First-principles data

At the r²SCAN on HSE06 geometries level, chromium substituting for germanium (CrGe) in rutile GeO2 (charge +1, spin 1/2, about D2h symmetry, nucleus: Ge with 6 O at 1.87 to 1.96 Å, 3.46 Å from the atom with the most spin, mean of 4 alike) (remark: the isotropic part lacks core polarization) shows a ⁷³Ge Fermi contact hyperfine interaction of -4.26 MHz and a ⁷³Ge dipolar hyperfine constant T (A∥ = a_iso + 2T) of -0.27 MHz.
At the DD-PBE0 on HSE06 geometries level, an indium-vacancy complex (InGe–VGe) in diamond-cubic Ge (space group Fd-3m) (at the measured lattice, charge 0, spin 1/2, about C2h symmetry, nucleus: Ge with 4 Ge at 2.44 to 2.45 Å, 4.13 Å from the atom with the most spin, mean of 4 alike) (remark: probably depends on the cell's size; sensitive to the k-mesh; the isotropic part lacks core polarization) shows a ⁷³Ge Fermi contact hyperfine interaction of -6.12 MHz and a ⁷³Ge dipolar hyperfine constant T (A∥ = a_iso + 2T) of -0.67 MHz.
According to DD-PBE0 on HSE06 geometries, Zn on Si's site in zinc-blende SiGe (space group F-43m) (an ordered alloy, charge 0, spin 1, about C3v symmetry, nucleus: Ge with 1 Zn at 2.37 Å and 3 Si at 2.39 Å, 3.99 Å from the atom with the most spin) (remark: probably depends on the cell's size; rough, as it's sensitive to the k-mesh; the isotropic part lacks core polarization) has a ⁷³Ge Fermi contact hyperfine interaction of 2.75 MHz and a ⁷³Ge dipolar hyperfine constant T (A∥ = a_iso + 2T) of 0.32 MHz.